First-principles data

r2SCAN+U+rVV10 predicts that Cr$_4$Si$_3$F$_{24}$ in R$\bar{3}$, rhombohedral has an energy of formation of -3.15 eV per atom.
r2SCAN+U+rVV10 gives Sr$_2$FeO$_4$ in P4/nmm, tetragonal an energy of formation of -2.37 eV per atom.